Simulation summary

Task: estimate the PBEsol result for ordered MoSi$_{0.5}$Ge$_{0.5}$ (space group Cmmm).
Answer: density of states within about 0.2 eV of the Fermi energy 0.812 states/eV per atom, mean carrier speed at the Fermi energy 5.404 10⁵ m/s, Hill-averaged shear modulus G$_{H}$ 58.46 GPa, isotropic Young's modulus in the Voigt–Reuss–Hill (VRH) scheme 159.8 GPa, ν$_{VRH}$ 0.367 and polycrystalline P-wave velocity 5.793 km/s

Q: What does SG4 give for Sc2PbSnO6 (space group R3)?
A: The stiffness matrix element C13 is 93.70 GPa, the stiffness matrix element C33 is 195.9 GPa, the stiffness matrix element C44 is 55.23 GPa, the ν$_{VRH}$ is 0.322, the polycrystalline P-wave velocity is 5.854 km/s and the S-wave velocity of the polycrystalline material is 3.003 km/s.

Q: What does TM give for ordered Ca$_{0.25}$Sr$_{0.75}$S (space group Cmmm)?
A: The calculated smallest direct gap is 2.458 eV.

Task: estimate the rev-vdW-DF2 result for SrIn$_{5}$ (space group P6/mmm) ([11-20]–[0001] shear strain: +2.25%).
Answer: density of states within about 0.2 eV of the Fermi energy 0.495 states/eV per atom